Computed values

unpassivated (110) face of rutile-structured GeO₂, ordered monolayer of the phosphonic acid C18H39O3P (R-PO(OH)2 → RPO3H* + H*, R = octadecyl, H* on a surface anion), 2.8 molecules per square nanometre, with 1 in the computational cell by BEEF-vdW on rev-vdW-DF2 geometries (remark: this kind of calculation missed its lab check; sensitive to the slab's thickness; such changes were mostly too negative) → WF shift vs. uncoated substrate (flat-band vacuum-level step) -2.33 eV
In-Ga-Zn oxide (amorphous, 1:1:2 metal atomic ratio), O atom (bonded to 4 Zn; 3.70 Å from the defect) at an O vacancy with one H 3.7 Å away (charge -1; as H on metal; the missing O was bonded to 2 Ga and 1 Zn; the metals nearest to the vacant site are Zn at 1.4 Å, In at 1.9 Å, Zn at 2.3 Å, Ga at 3.0 Å and Zn at 3.3 Å) by LAK on r2SCAN geometries (remark: such values missed their lab check; a learned potential made the glass; metals trap two of the electrons, and in HSE06 such forms are almost never as stable as charge +1) → NQCC C_Q for ¹⁷O 1.10 MHz
clean Rh(111), S atom (bonded to H and C, and to 2 Rh of the surface) of intact adsorbed MeSH, adsorbed at a surface density of 1.01 × 10¹⁴ per cm² by PBEsol ΔSCF on r2SCAN+rVV10 geometries (remark: not checked against measurements; at best metastable, as a reacted form is lower) → core-level S 2p3/2 binding-energy shift (relative to S bonded to H and C in gaseous MeSH, after adding the adsorbate-free surface's work function) -0.10 eV
clean Ta(110), ordered monolayer of the thiol C11H22S (R-SH → RS* + ½ H2, R = undec-10-enyl), 4.35 molecules per square nanometre, with 1 in the computational cell by BEEF-vdW on rev-vdW-DF2 geometries (remark: this kind of calculation missed its lab check; such changes were mostly too negative) → work function change upon coating -2.00 eV